Simulation summary

* GeSi<sub>5</sub> [P2/m, #10]: MACE-MPA-0 (machine-learned potential) formation energy per atom 0.00 eV per atom
* ordered W<sub>0.5</sub>Mo<sub>0.5</sub>O<sub>3</sub> [Pm, #6], two-dimensional crystal, 1 layer thick: SCAN (remark: doubtful: it includes the strain energy of another functional's geometry) formation energy per atom -2.13 eV per atom
* CoNiSi<sub>2</sub> [P2<sub>1</sub>, #4]: SevenNet-0 (machine-learned potential) formation energy per atom -0.56 eV per atom
* ordered Ta<sub>0.75</sub>Nb<sub>0.25</sub>S<sub>2</sub> [P-3m1, #164]: optB88-vdW (remark: doubtful: it includes the strain energy of another functional's geometry) formation energy per atom -1.28 eV per atom
* delafossite CoO<sub>2</sub>Pd: LDA formation energy per atom -1.16 eV per atom
* Li3AuH4O4 [Cm], sheet, 1 layer: LDA (remark: doubtful: it includes the strain energy of another functional's geometry) formation energy per atom -1.31 eV per atom
* Cl<sub>2</sub>I<sub>2</sub>Tl<sub>2</sub>Zn [P2<sub>1</sub>, #4]: PW91 (remark: doubtful: it includes the strain energy of another functional's geometry) formation energy per atom -0.96 eV per atom
* ordered Sn<sub>0.5</sub>Ge<sub>0.5</sub> [P6<sub>3</sub>mc, #186]: PBEsol formation energy per atom 0.04 eV per atom
* CGeSi<sub>2</sub> [R3m, #160]: PET-OMAD-S (machine-learned potential) formation energy per atom 0.29 eV per atom
* Ti4CrMoN6 [C2/m]: PBE (remark: doubtful: it includes the strain energy of another functional's geometry) formation energy per atom -1.24 eV per atom
* AlBNP [Cm, #8]: PBEsol formation energy per atom -0.41 eV per atom
* SnMoSe2S2 [Pm]: MACE-MPA-0 (machine-learned potential) (remark: doubtful: it includes the strain energy of another functional's geometry) formation energy per atom -0.38 eV per atom